First-principles data

Crystal; Symmetry; Case; Theory; Remark; Result
non-crystalline Al2O3 carrying 7.2 OH per nm² of surface; -; O atom (bonded to H and C, and to Al of the surface) of intact adsorbed MeOH, adsorbed at a surface density of 0.90 × 10¹⁴ per cm²; r2SCAN on r2SCAN+rVV10 geometries; "one small patch, and a learned potential made the glass; the surface is metastable, as it has a lower form"; "Bader atomic charge q(O) in the electronic ground state -1.24 e; Bader charge on core-ionised O, counting the hole's positive charge -0.79 e; Bader electrons gained by the adsorbate upon core-hole creation (overestimates the charge transfer) 0.12"
amorphous SiO2 with 4.1 OH per nm²; -; "surface O atom (bonded to Si, and to B of the adsorbate; 0.5 Å below the adsorbate-free surface's top heavy atom; one of 3 alike) beside the adsorbed product of the step O-H* + (O)2BCl* → (O)3B* + HCl (earlier: BCl3 binds at O-H and loses Cl as HCl, then the grafted group loses Cl as HCl to another O-H), coverage 0.69 per nm²"; r2SCAN on r2SCAN+rVV10 geometries; "one small patch, and a learned potential made the glass; the surface is metastable, as it has a lower form; the product may have lower forms"; "Bader atomic charge q(O) in the electronic ground state -1.57 e; Bader charge on core-ionised O, counting the hole's positive charge -0.86 e; range (max − min) of O 1s shifts over like atoms in the initial-state approximation 0.41 eV"
monoclinic ZrO2; P21/c; Al on Zr's site next to interstitial F, charge -2, on the O site with 3 Zr at 2.05 to 2.16 Å, atom: O with 1 Al at 1.83 Å, 2 Zr at 2.07 to 2.09 Å and 1 F at 2.39 Å, 1.8 Å from the defect; DFT-r2SCAN; -; "ground-state q_Bader(O) -1.39 e; shift in the QTAIM atomic charge of O from its value in the defect-free crystal -0.09 e"
hydroxylated m-HfO2(-111) with terminal and bridging OH coverages of 2.3 and 2.3 nm⁻²; -; "surface O atom (bonded to 3 Hf, and to Ti of the adsorbate; 1.3 Å below the adsorbate-free surface's top heavy atom) beside the adsorbed product of the step O-H* + Ti(OiPr)4 → O-Ti(OiPr)3* + iPrOH, adsorbed at a surface density of 0.76 × 10¹⁴ per cm²"; r2SCAN on r2SCAN+rVV10 geometries; the product may have lower forms; "Bader atomic charge q(O) in the electronic ground state -1.33 e; Bader charge on core-ionised O, counting the hole's positive charge -0.82 e"
bare Ir(111) slab; -; "O atom (in O3Ru; bonded to Ru, and to Ir of the surface; one of 2 alike) of reacted RuO4 (split into O3Ru (on Ir) and O (on Ir)), adsorbed at a surface density of 0.98 × 10¹⁴ per cm²"; r2SCAN on r2SCAN+rVV10 geometries; other products may be lower; "Bader atomic charge q(O) in the electronic ground state -0.74 e; Bader charge on core-ionised O, counting the hole's positive charge -0.58 e; Bader electrons gained by the adsorbate upon core-hole creation (overestimates the charge transfer) 0.88"
rutile tin dioxide; -; antimony incorporated on the tin sublattice paired with an oxygen monovacancy, in the q = +1 charge state; DFT-r2SCAN; the vacancy's electrons may be shared out unevenly; "q_Bader(O) for one atom 2.2 Å from the defect center -1.26 e; avg. Bader charge (2 O sites, 2.4 Å from defect center) -1.28 e; q_Bader(O) for one atom 2.5 Å from the defect center -1.28 e; q_Bader(Sn) for one atom 2.6 Å from the defect center 2.42 e; q_Bader(Sn) for one atom 2.9 Å from the defect center 2.43 e; avg. Bader charge (3 O sites, 3.0 Å from defect center) -1.27 e"
HZO (HfZrO4); Pc; aluminum incorporated on the hafnium sublattice paired with aluminum incorporated on the hafnium sublattice, polar orthorhombic phase, Hf and Zr in alternate (001) planes, charge -2, atom: O with 1 Al at 1.85 Å and 2 Zr at 2.01 to 2.15 Å, 1.9 Å from the defect; DFT-r2SCAN; -; "ground-state q_Bader(O) -1.38 e; shift in the QTAIM atomic charge of O from its value in the defect-free crystal -0.04 e"
Si(100)-(2×1) with one OH and one H coadsorbed on each dimer in a non-alternating arrangement along the row; -; "O atom (in C5H8O2; bonded to C, and to Si of the surface; accepting an H bond from O) of reacted acetylacetone (enol) (inserted into a surface Si-Si bond), adsorbed at a surface density of 0.85 × 10¹⁴ per cm²"; r2SCAN on r2SCAN+rVV10 geometries; other products may be lower; "Bader atomic charge q(O) in the electronic ground state -1.41 e; Bader charge on core-ionised O, counting the hole's positive charge -0.83 e; Bader electrons gained by the adsorbate upon core-hole creation (overestimates the charge transfer) 0.29"
bare amorphous InGaZnO4; -; O atom (bonded to C) of intact adsorbed CoCp(CO)2, coverage 0.86 per nm²; r2SCAN on r2SCAN+rVV10 geometries; "one small patch, and a learned potential made the glass; a bond of the surface opens"; "Bader atomic charge q(O) in the electronic ground state -1.14 e; Bader charge on core-ionised O, counting the hole's positive charge -0.68 e; Bader electrons gained by the adsorbate upon core-hole creation (overestimates the charge transfer) 0.25"
amorphous HfO2 and amorphous SiO2 between TiN(001) electrodes with 1.7 more O per nm²; -; "O atom (bonded to 1 Ti at 2.06 Å, 2 Hf at 2.14 to 2.21 Å and 1 La at 2.48 Å; bonded to the added La; 2.1 Å into the amorphous HfO2 from the electrode's outer plane) at La on Hf's site (2.9 Å into the amorphous HfO2 from the electrode's outer plane) in a stack"; DFT-r2SCAN; "one small model of the interface; includes a wider rearrangement of the stack"; "net atomic charge of O from Bader analysis of the ground state -1.36 e; screening charge (electrons gained) on the core-hole atom in bands within roughly 1 eV of E_F -0.01"
rutile titanium dioxide; -; tungsten incorporated on the titanium sublattice, charge +2, atom: O with 1 W at 1.91 Å and 2 Ti at 2.05 to 2.06 Å, 1.9 Å from the defect; DFT-r2SCAN; -; "ground-state q_Bader(O) -1.15 e; shift in the QTAIM atomic charge of O from its value in the defect-free crystal 0.02 e"
clean (100) surface of TiN; -; "O atom (in OH; bonded to H, and to Ti of the surface; donating an H bond to O) of reacted MeSO3H (split into CH3O2S (on Ti) and OH (on Ti)), adsorbed at a surface density of 0.86 × 10¹⁴ per cm²"; r2SCAN on r2SCAN+rVV10 geometries; other products may be lower; "Bader atomic charge q(O) in the electronic ground state -1.19 e; Bader charge on core-ionised O, counting the hole's positive charge -0.89 e; Bader electrons gained by the adsorbate upon core-hole creation (overestimates the charge transfer) 0.45"
amorphous HfO2 film with TaN(001) top and bottom electrodes; -; "O atom (bonded to 4 Hf at 2.14 to 2.81 Å and 1 Ta at 2.16 Å; 2.0 Å into the amorphous HfO2 from the electrode's outer plane) in a stack"; DFT-r2SCAN; one small model of the interface; "net atomic charge of O from Bader analysis of the ground state -1.38 e; screening charge (electrons gained) on the core-hole atom in bands within roughly 1 eV of E_F -0.01"
β-silicon nitride; P63/m; oxygen incorporated on the nitrogen sublattice paired with a nitrogen monovacancy, charge 0, on the N site with 3 Si at 1.73 Å and the N site with 3 Si at 1.73 to 1.74 Å, atom: O with 2 Si at 1.65 Å, part of the defect; DFT-r2SCAN; the vacancy's electrons may be shared out unevenly; ground-state q_Bader(O) -1.64 e
2H-tungsten diselenide; -; oxygen incorporated on the selenium sublattice paired with phosphorus incorporated on the selenium sublattice, 2H polytype, at the measured lattice, charge -1, atom: O with 3 W at 2.07 to 2.08 Å, part of the defect; DFT-r2SCAN; -; ground-state q_Bader(O) -1.10 e